Calculated properties

* HfO2 (Pca21), Sc on Hf's site, charge 0, spin 1/2, about C1 symmetry, nucleus: Hf with 7 O at 2.03 to 2.25 Å, 2.25 Å from the atom with the most spin: HSE06 hybrid DFT (remark: a lower, rearranged state exists; the electron may be partly the host's own) net spin within the atom's Voronoi cell -0.011 electrons, spin-up minus spin-down p occupation in the atom's PAW sphere -0.001 electrons, d-projected spin magnetization within the atom's PAW sphere -0.011 electrons
* 4H-SiC, Sc-for-Si substitution neighboring a Mg-for-Si substitution (Sc_{Si}–Mg_{Si}), 4H polytype, charge +1, spin 2, on the hexagonal site of Si and the quasi-cubic site of Si, about Cs symmetry, nucleus: C with 4 Si at 1.87 to 1.90 Å, 2.8 Å from the atom with the most spin, mean of 2 alike: r²SCAN on HSE06 geometries (remark: the ground state is unsure) net spin within the atom's Voronoi cell 0.069 electrons